DFT results

Crystal; Symmetry; Method; Mass density [g/cm3]; Nearest-neighbor distance averaged over all atoms [Å]; a-axis lattice constant [Å]; Lattice parameter c [Å]; Average distance from the S site to its 4 nearest neighbors [Å]
Zr2HfS6; P-3m1; GGA-PBE; 5.022; 2.695; 4.420; 10.81; 2.706